Within r2SCAN, Cs₂NaAlBr₆ (Fm3̄m, #225) is found to have an average volume per atom of 32 A^3/atom.
TiPdCuIn (F-43m) was studied in PET-OMat-S (machine-learned potential), where its lowest zone-centre optic mode frequency (negative when imaginary) equals 108.3 1/cm.
CoPt2Cu (Pmmm) was studied in r2SCAN (remark: without LO-TO splitting), where its top zone-centre optical mode equals 228 1/cm.
TaCoGe (P4/nmm, #129) was studied in LDA, where its electronic density of states near the Fermi level (within about 0.2 eV) equals 0.441 states/eV per atom.